Calculated properties

Q: What does r2SCAN give for C_O-H complex near the a-HfO$_2$/a-InGaZn$_4$O$_7$ interface (at a depth of 6.2 Å in amorphous InGaZn$_4$O$_7$ from interface 1) (remark: one site in one model; one charge is only metastable; the glass itself may hold the carrier; includes a wider rearrangement of the stack; an unsure charge correction; the same calculation in HSE06 missed its lab check)?
A: The (+7/+5) charge transition level above the VBM of amorphous InGaZn$_4$O$_7$ is 2.26 eV.